Calculated properties

Compound	Case	Functional	Remark	Reaction energy at infinite separation of the adsorbed species [eV]
the reaction Ru(dmpd)* + O* → Ru* + CH3C(CH2)CHC(CH3)CH2O* on Ru(10-11)	dmpd: 2,4-dimethylpentadienyl	RPBE//rev-vdW-DF2	this method puts whole depositions too far uphill	1.17
CH3C(O)2CHC(C)O(a) → CH3C(O)2CC(C)O(a) + H(a) on the Mo(110) facet	-	RPBE//rev-vdW-DF2	not checked against measurements	0.22